Simulation summary

Compound & System & Theory & Remark & Result \\
\hline
third transition state in the aqueous cleavage of the Al-O bond of Al(OH)F(H2O)-OAl(OH)2(H2O) (a cluster model of Al2O3) by H2O2 (keeping its O-O bond) & 3 further explicit waters, etchant at 1 mol/L, a path on which the metal first binds the new group; at this point: Al-O breaks & B3LYP-D4/C-PCM & - & length of the Al–O bond to the leaving group 2.965 Å; absolute value of the imaginary frequency 58 cm-1 \\
isolated neutral Co–Au diatomic system & lowest-lying state found, measured from the free-atom dissociation limit & scalar-relativistic LDA & not checked against measurements & pair interaction energy at an interatomic distance of 0.35 Å 7572.0 eV; pair interaction energy at an interatomic distance of 0.4 Å 5132.3 eV; pair interaction energy at an interatomic distance of 0.45 Å 3604.4 eV; pair interaction energy at an interatomic distance of 0.5 Å 2597.4 eV; pair interaction energy at an interatomic distance of 0.6 Å 1385.3 eV; pair interaction energy at an interatomic distance of 0.7 Å 755.4 eV \\
a free-standing (110) film of 8 cation layers cut from cubic (Fm-3m) HfO2 & with 2 H2O taken up on each face per 36 Å² cell & r2SCAN+rVV10 & not checked against measurements; the film left that phase as it relaxed, and what it became depends on the search & half the slab's total excess 2D stress along the 5.04 Å lattice vector (tensile positive) -2.61 N/m; excess stress per surface transverse to the 5.04 Å cell edge (positive values tensile) -4.02 N/m; absolute off-diagonal in-plane component of the excess stress tensor per face, with one axis along the 5.04 Å cell edge 0.04 N/m \\
gaseous PHBr2⁻ & doublet, anion of: dibromophosphine & ωB97X-D3(BJ) & - & distance between P and H 1.408 Å; P–Br interatomic distance (central atom to ligand) 2.518 Å; Br–P–Br valence angle 166 deg; Br–P–H angle 85 deg \\
a single Ni adatom on bare InP(110) & including any reaction with the surface & PBEsol & the same calculation in r2SCAN+rVV10 missed its lab check; an atom lies within the surface; it reacts with the surface, and a lower structure may well be missing & energy released on adsorbing a free atom from vacuum (positive if exothermic) 4.59 eV \\
amorphous In-Ga-Zn-O (In:Ga:Zn = 1:4:1) & O atom (bonded to 1 In, 1 Ga and 1 Zn; 2.86 Å from the defect) at an O vacancy (charge 0; the missing O was bonded to 3 Ga; nearest metals Ga at 1.4 Å, Ga at 1.6 Å, Ga at 2.1 Å, Ga at 2.8 Å and Ga at 3.4 Å) & LAK on r2SCAN geometries & such values missed their lab check; a learned potential made the glass & NQCC C_Q for ¹⁷O 3.80 MHz \\
(101)[010] symmetric tilt grain boundary in C11b WSi2 & - & PBEsol + SOC + Landauer transport & the same calculation in r2SCAN missed its lab check on pure metals' clean boundaries; sensitive to the cell, as the crystal has few channels & specific resistance 3.13 fΩ m²; average electron reflection coefficient 32.0 %; ballistic Landauer conductance per unit area 0.1023 ×10¹⁵ S/m² \\
gas-phase dissociative electron attachment e⁻ + BMeI → BI + CH3⁻ & - & r2SCAN-D4//ωB97X-D3(BJ) & not checked against measurements & minimum energy thermochemically required for the reaction at 0 K 3.30 eV \\
gaseous Al(C2H5)2I & 10 Pa in N2 diluent (100 Pa) & unimolecular rate theory on PBE0-D3(BJ) & the same calculation in ωB97M-V missed its lab check on main-group rates & common logarithm of the total one-step unimolecular decomposition rate constant, in s⁻¹, at 100 °C -5.9; common logarithm of the total one-step unimolecular decomposition rate constant, in s⁻¹, at 200 °C -1.9; common logarithm of the total one-step unimolecular decomposition rate constant, in s⁻¹, at 300 °C 0.7; common logarithm of the total one-step unimolecular decomposition rate constant, in s⁻¹, at 400 °C 2.6; temperature at which the total single-step unimolecular decomposition rate constant reaches 0.01 s⁻¹ 195 °C \\
N2_ad → 2 N_ad step on the Si-terminated IrSi(011) slab (bulk cell with b < a < c) & - & rev-vdW-DF2 & a much lower path may exist & N···N distance in the TS, breaking bond 2.06 Å; imaginary frequency of the transition state (magnitude, rigid slab) 326 cm-1; q_ads(TS), net Bader charge -2.27 e; zero-point energy correction to the forward activation energy -0.02 eV \\
O vacancy holding one H in amorphous In-Ga oxide (In:Ga = 2:1) & E_F at the CBM, chemical potentials referenced to ½O2 and ½H2 & HSE06 & a learned potential made the glass; not checked against measurements; some of its traps are shallow in r2SCAN, and may ionise in a larger cell & standard deviation of the formation energy over sites, charge state -1 0.48 eV \\
amorphous In-Ga-Zn oxide (In:Ga:Zn = 1:1:2) & In atom (bonded to 6 O; 3.69 Å from the defect) at an O vacancy (charge 0; the missing O was bonded to 1 In, 1 Ga and 2 Zn; nearest metals In at 1.5 Å, Zn at 2.2 Å, Zn at 2.3 Å, Ga at 2.7 Å and Zn at 3.5 Å) & r2SCAN & not checked against measurements; a learned potential made the glass; with the core hole its sign may differ & initial-state In 1s core-level shift (CLS) from the mean In binding energy in the defect-free film -0.17 eV; In 1s binding energy shift in the initial-state approximation, relative to the same atom without the defect 0.07 eV \\